Within DFT (r2SCAN), orthorhombic Cu$_{2}$CdSiSe$_{4}$ in #31 is found to have a largest ω$_{LO}$ among the polar modes of 423 cm-1.
Within DFT (r2SCAN), Yb2Si2O7 in C2/m (at 300 K) is found to have a size of cubic forces relative to harmonic forces in per cent for classical thermal motion of 13, a percentage contribution of four-phonon processes to the scattering of heat-carrying phonons of 13 and a coherence contribution to lattice thermal conductivity in percent of 3.
Within DFT (r2SCAN), otavite (CdCO$_{3}$) in #167 (for T = 600 K) is found to have a κ$_{L}$ along a in a single 100 nm grain of 2.0 W/m·K, a grain-interior phonon thermal conductivity parallel to b at 100 nm grain size of 2.0 W/m·K and a lattice thermal conductivity along the c axis within a single 100 nm grain of 1.7 W/m·K.
monoclinic Sr$_{3}$TeO$_{6}$ in #14 was studied in DFT (r2SCAN), where its square root of the per-axis mean-square displacement (MSD) of Sr at 298 K equals 0.087 Å, its square root of the per-axis mean-square displacement (MSD) of Te at 298 K equals 0.058 Å and its square root of the per-axis mean-square displacement (MSD) of O at 298 K equals 0.101 Å.
Within r2SCAN+rVV10 and r2SCAN, SnS2O6F2 in P21/c is found to have an electron polaron coupling constant α of 6.12, a Frohlich coupling strength for holes of 8.26 and a ⟨ħω_LO⟩ of 36 meV.
high-temperature GeS$_{2}$ (for T = 300 K) was studied in r2SCAN+rVV10, where its median group velocity of heat-carrying phonons along the direction of highest thermal conductivity equals 1.4 km s⁻¹ and its median lifetime of phonons carrying heat along the best-conducting direction equals 8.4 ps.
Within r2SCAN+U, tetragonal CsMnF$_{4}$ in #85 (for T = 300 K) is found to have a κ$_{L}$ along a in a single 100 nm grain of 1.1 W/m·K, a grain-interior phonon thermal conductivity parallel to b at 100 nm grain size of 1.1 W/m·K and a lattice thermal conductivity along the c axis within a single 100 nm grain of 0.54 W/m·K.
Within r2SCAN+rVV10, tetragonal ThP$_{2}$S$_{6}$ in #84 is found to have an average on-site harmonic force constant for thorium of 181 N/m, an average on-site harmonic force constant for phosphorus of 386 N/m and an average on-site harmonic force constant for sulfur of 156 N/m.
Within HSE06 + spin-orbit coupling, monoclinic HgGeSe in #12 is found to have a S (undoped, τ ∝ 1/DOS, 300 K) of 21 uV/K, a S (undoped, τ ∝ 1/DOS, 600 K) of 31 uV/K and a S (undoped, τ ∝ 1/DOS, 900 K) of 33 uV/K.
Within hybrid DFT (HSE06), orthorhombic Ba$_{4}$La$_{2}$Cu$_{6}$O$_{13}$ in #69 is found to have a high-frequency relative permittivity of 4.85, an index of refraction (n) of 2.20, a refractive index anisotropy (Δn) of 0.204, a reflectivity below the band gap of 0.141 and an electronic polarizability α$_{e}$ of 49.0 Å³ per formula unit.
SrTeS3 in Pna2_1 (at 300 kelvin) was studied in r2SCAN+rVV10, where its κ$_{L}$ along a in a single 100 nm grain equals 0.63 W/m·K, its grain-interior phonon thermal conductivity parallel to b at 100 nm grain size equals 0.50 W/m·K and its lattice thermal conductivity along the c axis within a single 100 nm grain equals 0.55 W/m·K.
orthorhombic BaVO$_{3}$Cl in #62 was studied in DFT (r2SCAN), where its rms vibrational amplitude of O in the a direction at 298 K equals 0.112 Å, its RMS atomic displacement (O, b axis, 298 K) equals 0.101 Å, its u$_{rms}$ of O along c at 298 K equals 0.111 Å, its rms vibrational amplitude of Cl in the a direction at 298 K equals 0.112 Å, its RMS atomic displacement (Cl, b axis, 298 K) equals 0.103 Å and its u$_{rms}$ of Cl along c at 298 K equals 0.144 Å.
Within DFT (r2SCAN), In5S5Br in Pmn21 (remark: signs depend on the cell's orientation) is found to have a d15 coefficient of -1.7 pC/N, a d24 coefficient of 1.8 pC/N, a d31 coefficient of 1.7 pC/N, a d32 coefficient of -2.7 pC/N and a d33 coefficient of -6.6 pC/N.
Within DFT (r2SCAN), alpha-B is found to have a large-polaron binding energy for holes of 1 meV and a Fröhlich binding energy for electrons of 2 meV.
clinohedrite (CaZnSiO$_{4}$·H$_{2}$O) was studied in DFT (r2SCAN) (remark: without LO-TO splitting), where its top zone-centre optical mode equals 3307 cm-1.
Within r2SCAN+U and HSE06, orthorhombic SmCrO$_{3}$ is found to have a largest ω$_{LO}$ among the polar modes of 716 cm-1.